First-principles data

compound	symmetry	case	method	remark	⁷⁵As isotropic hyperfine coupling constant a$_{iso}$ [MHz]	⁷⁵As anisotropic hyperfine constant b (A∥ = a + 2b) [MHz]
zinc-blende GaAs	F$\bar{4}$3m	Zr$_\text{Ga}$, charge 0, spin 1/2, about D2 symmetry, nucleus: As with 4 Ga at 2.44 to 2.46 Å, 6.2 Å from the atom with the most spin, mean of 4 alike	HSE06 hybrid DFT	the isotropic part lacks core polarization; in a test radical the isotropic part was over 25% off the all-electron value	7.57	0.63